Simulation summary

crystal, space group, case, functional, result
MoVS4, #187, "+2% strain along [1-100], no Poisson relaxation", rev-vdW-DF2, mean nearest-neighbour distance 2.383 Å; shortest V–neighbor distance in the first coordination shell 2.357 Å; longest V–X distance (X = first-shell neighbor) 2.370 Å
ordered AlP0.5As0.5, #160, "(0001) in-plane biaxial strain of +2%, no out-of-plane cell relaxation", PBEsol, mean nearest-neighbour distance 2.419 Å; shortest Al–neighbor distance in the first coordination shell 2.387 Å; longest Al–X distance (X = first-shell neighbor) 2.475 Å
CaCdC2O6, #148, "(10-10) in-plane biaxial strain of +1.5%, no out-of-plane cell relaxation", PBEsol, mean nearest-neighbour distance 1.505 Å; shortest Ca–neighbor distance in the first coordination shell 2.362 Å; longest Ca–X distance (X = first-shell neighbor) 2.379 Å
RuCuAl4, P21/m, "+3% uniaxial strain along [001], other dimensions held", PBEsol, mean nearest-neighbour distance 2.500 Å; shortest Al–neighbor distance in the first coordination shell 2.496 Å; longest Al–X distance (X = first-shell neighbor) 3.139 Å